DFT results

Calculations on hydrogen impurity at the CSL Σ3 (111)[11̄0] symmetric tilt boundary in face-centred cubic rhodium (A = 0.75 nm² per solute) with r2SCAN meta-GGA (remark: not checked against measurements; the host has moments that may be an artifact) yield a free-surface segregation energy from an interstitial site in bulk Rh (negative if bound) (solute at its most stable site on either fracture surface) of -0.87 eV.